Calculated properties

According to rSCAN, the (10-10) surface of Pt2Al3 (P-3m1) (3.6 Å film) has a mean density of states in a window of roughly ±0.2 eV centred on EF of 0.557 states/eV per atom.
According to revPBE, a sheet of W2MoS5Se (remark: doubtful) has an ionization potential (IP) of 5.7 eV.
At the PBEsol level, Au incorporated on the Mn sublattice in MnCr2S4 (No. 141) (1 of 4 replaced) shows a lattice constant a of 6.973 Å, a c-axis length of 9.892 Å, an average distance from the dopant site to its 4 nearest neighbors of 2.388 Å and a change in average atomic volume of 0.427 %.
At the BLYP level, C incorporated on the N sublattice (site 4 of 4) in Al3N2P (No. 156) (x_C = 25%) shows a mean density of states in a window of roughly ±0.4 eV centred on EF of 0.133 states/eV per atom.
According to r²SCAN, Ag incorporated on the Ru sublattice (site 1 of 2) in ordered W0.5Mo0.5Ru3 (No. 187) (x_Ag = 8.33%) has a lattice constant a of 5.493 Å, a c-axis length of 4.361 Å, an average distance from the dopant site to its 12 nearest neighbors of 2.746 Å and a change in average atomic volume of 1.111 %.
According to HSE06, the (11-20) surface of BeCdHgSe3 (No. 156) (8.1 Å thick) has a computed energy band gap of 2.2 eV.
At the PBEsol level, the (110) surface of FePt2Ni (No. 47) (8.6 Å thick) shows a magnetization M of 1.1 μB per atom.
At the PET-OMAD-S (machine-learned potential) level, the (10-10) surface of MgTe (P6422) (10.3 Å film) shows an E_surf of 0.4 J m⁻².
According to HSE06, ordered Cd0.5Zn0.5SnO3 (No. 146) has a computed energy band gap of 2.9 eV.
At the PET-MAD-S 1.6 (machine-learned potential) level, F incorporated on the C sublattice in TiTaC2 (No. 166) (1 of 14 replaced) shows a ΔE_sub of -2.5 eV.
At the HSEsol level, the (10-10) surface of Ga3ScAl2N6 (No. 157) (14.5 Å thick) shows a computed energy band gap of 3.6 eV.
At the MS2 level, Ge substituting for Al in wurtzite AlN (P63mc) (1 in 18) shows a computed largest gap near EF of 3.510 eV and a computed E_LUMO − E_HOMO of 0.000 eV. Measurements on undoped AlN (wurtzite, P63mc) find a band gap of 6.2 eV (300 K, direct).
At the rVV10 level, a neutral Mo vacancy (site 2 of 3) in PtMo3Se8 (Pmm2) (24-atom cell) shows a mean outward NN displacement Δr around the defect of -0.223 Å and a largest displacement of a host atom of 0.614 Å.
According to HSE06@PBE, GeSb2S4 (R3m) has a computed E_LUMO − E_HOMO of 0.114 eV.
At the r²SCAN level, the (10-10) surface of Cd6S3TeSe2 (No. 157) (6.5 Å thick) (remark: doubtful: it includes the strain energy of another functional's geometry) shows an E_surf of 0.4 J m⁻².
At the LAK level, the (11-20) surface of LaLuO3 (No. 156) (7.5 Å thick) (remark: doubtful: it includes the strain energy of another functional's geometry) shows an E_surf of 1.1 J m⁻².
At the PBEsol level, the (11-20) surface of Si2CGe (No. 160) (6.8 Å thick) shows an E_vac − EF of 4.5 eV.
At the revPBE level, the (110) surface of InP (6.2 Å thick) (remark: doubtful: it includes the strain energy of another functional's geometry) shows an E_surf of 0.5 J m⁻². As measured, it has a surface energy of 0.86 J/m² (single crystal, (110) face, indentation bend fracture).
At the PBEsol level, the (10-10) surface of TiCoSi (P-62m) (10.3 Å film) shows a mean nearest-neighbour distance of 2.386 Å, a distance between the top and bottom atomic planes of the slab of 9.221 Å and a shortest nearest-neighbor distance of 2.271 Å.
At the LDA level, a neutral N interstitial in MoN (P63/mmc) (32-atom cell) shows a mean density of states in a window of roughly ±0.4 eV centred on EF of 0.365 states/eV per atom.
According to PBEsol, the (010) surface of Ti2CoPtSi2 (No. 11) (5.6 Å thick) has a mean density of states in a window of roughly ±0.2 eV centred on EF of 0.968 states/eV per atom.
According to HSE06@PBE, a neutral Te-on-Se antisite (site 2 of 2) in CsRbTeSe4 (No. 8) (periodic cell with 28 atoms) has a computed largest gap near EF of 1.661 eV and a computed E_LUMO − E_HOMO of 1.661 eV.
According to PBEsol, the (110) surface of double perovskite Ba2YNbO6 (6.0 Å thick) has an ionization potential (IP) of 5.0 eV.
According to LDA, the (11-20) surface of NbWC (P3m1) (6.2 Å film) (remark: doubtful: it includes the strain energy of another functional's geometry) has an E_surf of 3.9 J m⁻².